Within SOGGA, W substituting for In in beta-InSe [P63/mmc] (1 in 16) (remark: doubtful: it includes the strain energy of another functional's geometry) is found to have a ΔE$_{sub}$ of 3.92 eV.

The C$_{O}$ defect in Al2 O1 Sc6 [No. 225] (1 in 4) was studied in LDA (remark: doubtful: it includes the strain energy of another functional's geometry), where its ΔE$_{sub}$ equals 5.11 eV.

Within MACE-MPA-0 (machine-learned potential), Fe1 Ga3 N4 [No. 215] (remark: not the ground state) is found to have a V/N of 11.8 Å3/atom.

Within LDA, a freestanding sheet of Br1 I3 Mg2 [No. 6] (2 layers) is found to have a calculated smallest direct gap of 3.437 eV.